First-principles data

| crystal | symmetry | system | method | remark | result |
|---|---|---|---|---|---|
| baddeleyite-type titania | P21/c | biaxial ε_∥ = +2%, (100) plane | rSCAN | doubtful: it includes the strain energy of another functional's geometry | strain energy 6.318 meV/atom |
| Hg3ZnTe4 | P-4m2 | +2.4% biaxial strain in the (001) plane | PET-OMAD-S (machine-learned potential) | - | strain energy 4.485 meV/atom; ⟨σ_∥⟩ (tension positive) 0.852 GPa |
| hexagonal indium monotelluride (InTe) | P63/mmc | -0.8% [11-20] uniaxial strain | CHGNet 0.3.0+D3(BJ) (machine-learned potential) | - | strain energy 0.018 meV/atom; uniaxial normal stress (compression negative) -0.017 GPa |
| ReO3-type tungstic oxide | - | -4.5% [001] uniaxial strain | vdW-DF-cx | - | strain energy 67.09 meV/atom; uniaxial normal stress (compression negative) -36.55 GPa |
| tetragonal ZnMgO2 | P-4m2 | biaxial ε_∥ = -1.5%, (001) plane | PET-OMat-S (machine-learned potential) | - | strain energy 2.054 meV/atom; ⟨σ_∥⟩ (tension positive) -1.807 GPa |
| monoclinic MoW2S6 | Cm | under biaxial strain of +2.4% in the (001) plane, other dimensions fixed | CHGNet 0.3.0+D3(BJ) (machine-learned potential) | - | strain energy 8.118 meV/atom; ⟨σ_∥⟩ (tension positive) 2.896 GPa |
| tetragonal NbAlPb2O6 | P4/mmm | biaxial ε_∥ = -1%, (001) plane | PBEsol | - | strain energy 2.911 meV/atom; ⟨σ_∥⟩ (tension positive) -3.902 GPa |
| orthorhombic SnGeO4 | Pmn21 | biaxial ε_∥ = -0.8%, (001) plane | rigid-ion Morse (force field) | - | strain energy 1.696 meV/atom; ⟨σ_∥⟩ (tension positive) -3.235 GPa |
| tetragonal perovskite SRO | I4/mcm | +3% [110] uniaxial strain | CHGNet 0.3.0 (machine-learned potential) | - | strain energy 4.774 meV/atom; uniaxial normal stress (compression negative) 3.880 GPa |
| GaAlN2 | P3m1 | +1.2% uniaxial strain along [1-100] | SevenNet-0 (machine-learned potential) | - | strain energy 1.302 meV/atom; uniaxial normal stress (compression negative) 3.133 GPa |
| orthorhombic AlGaIn2As4 | Pmm2 | sheared by +2.4% between the [100] and [001] axes | PBE | - | strain energy 1.880 meV/atom; shearing stress 0.951 GPa |
| monoclinic Ga5InP6 | Cm | sheared by +2.4% between the [100] and [001] axes | GFN1-xTB (tight binding) | - | strain energy 1.287 meV/atom; shearing stress 0.749 GPa |
| β-tridymite silicon dioxide | - | biaxial ε_∥ = +1%, (0001) plane | non-SCC DFTB (tight binding) | - | strain energy 2.973 meV/atom; ⟨σ_∥⟩ (tension positive) 2.920 GPa |
| Ta2WMo2 | Fmmm | -1.5% biaxial strain in the (001) plane | EAM (force field) | - | strain energy 9.913 meV/atom; ⟨σ_∥⟩ (tension positive) -6.577 GPa |
| hexagonal InSc2 | P63/mmc | biaxial ε_∥ = -0.5%, (11-20) plane | MACE-MPA-0 (machine-learned potential) | - | strain energy 0.463 meV/atom; ⟨σ_∥⟩ (tension positive) -0.640 GPa |
| tetragonal CoFeB2 | I-4m2 | +1% [100] uniaxial strain | PET-OMat-S (machine-learned potential) | - | strain energy 0.660 meV/atom; uniaxial normal stress (compression negative) 2.696 GPa |